With r2SCAN+rVV10, we obtain for the band of the Ge-H stretch of GeH bonded to three Si (one mode per cell) at the reacting site before the step H* + H* → H2(g) (at the two atoms of one dimer (Si-H and Ge-H)) on otherwise bare Si(001)-2×1 (in-plane cell area of 2.4 nm²) a mean internuclear distance r of the bonds taking part in the stretch of 1.538 Å and a Cartesian force constant of the bonded pair projected onto the bond axis of 15.1 eV/Å².
With rev-vdW-DF2, we obtain for the band of the symmetric N-H stretch of NH2 bonded to Mo (one mode per cell) at the reacting site after the step O-MoCl4* + NH3 → O-MoCl3(NH2)* + HCl (earlier: MoCl5 binds at O-H and loses Cl as HCl) on α-cristobalite SiO2(101) with 4.9 single silanols per nm² (1.6 nm² cell) (remark: the product may have lower forms) a mean internuclear distance r of the bonds taking part in the stretch of 1.027 Å.
Calculations on the band of the O-H stretch of hydrogen-bonded OH bonded to two Al (2 modes per cell) at the reacting site before the step O-H* + MoCl5 → O-MoCl4* + HCl on (0001)-oriented α-Al2O3 with a hydroxylated surface (15.3 bridging OH sites/nm²) (in-plane cell area of 1.4 nm²) with r2SCAN+rVV10 yield a mean internuclear distance r of the bonds taking part in the stretch of 0.973 Å, a Cartesian force constant of the bonded pair projected onto the bond axis of 43.7 eV/Å² and a hydrogen-to-oxygen distance in the hydrogen bond of 2.08 Å.
Calculations on the band of the C-H stretch of CH3 bonded to C (mixed with the C-H stretch of CH2 bonded to C and N; the 2nd highest in wavenumber of 3 such; one mode per cell) at the reacting site after the step Hf(NEtMe)4 → Hf(NEtMe)3* + NEtMe* on Si3N4(0001) (β phase, clean surface) (in-plane cell area of 1.5 nm²) with rev-vdW-DF2 (remark: the product may have lower forms) yield a mean internuclear distance r of the bonds taking part in the stretch of 1.109 Å.